Formula  Space group  Case  Method  Remark  ω_max(Γ) [cm^-1]
rhombohedral Ta2AlC  No. 160  on the lattice of Ta2InC  GGA-PBEsol  without LO-TO splitting  634
ZnO2  Pa-3  +3% biaxial strain in the (001) plane, other dimensions held  AM05  without LO-TO splitting  845
trigonal ZrAs2O6F2  No. 164  on the lattice of ZrP2O6F2  HSE06+D3  without LO-TO splitting  1114
ScAgSSe  Cm  -  MACE-MPA-0 (machine-learned potential)  without LO-TO splitting  270